Simulation summary

- MgPt9In2 [P4/mmm]: r2SCAN meta-GGA product of resistivity and electron mean free path along the least favourable axis 15.9 ×10⁻¹⁶ Ω m²